Task: estimate the r2SCAN meta-GGA result for interstitial chlorine in intermetallic Al3Sc (Pm-3m) (another low site, Cl next to 3 Al and 1 Sc, 1.67 Å from the nearest ideal Al site).
Answer: shortest Cl-Al distance 2.23 Å and shortest Cl-Sc distance 2.45 Å